Simulation summary

Compound; Symmetry; Theory; Electronic permittivity by r2SCAN
wurtzite-stannite Cu₂CdSiS₄; -; DFT-r2SCAN; 6.72
O6 Pb2 Sb1 Y1; C2/c, no. 15; DFT-r2SCAN; 5.12
delafossite CuScO₂; R3̄m, no. 166; DFT-r2SCAN; 5.51
Ag2 O3 Te1; P2₁/c, no. 14; DFT-r2SCAN; 5.28
CdAlAsSe; Pmm2; DFT-r2SCAN; 7.61
Ba4 Nb2 O9; P6₃/m, no. 176; DFT-r2SCAN; 3.76
Ba2 Bi1 Nb1 O6; C2/m, no. 12; DFT-r2SCAN; 5.47
Br3 Cs1; Pnma, no. 62; DFT-r2SCAN; 3.27
Ca1 Cs1 O3 Tl1; Cmcm, no. 63; DFT-r2SCAN; 3.46
Cu1 K1 S1; Pnma, no. 62; DFT-r2SCAN; 3.69
rock-salt-derived Mg₂NbN₃; C2/m, no. 12; DFT-r2SCAN; 8.35
Ba2 F10 Mg3; C2/m, no. 12; DFT-r2SCAN; 2.24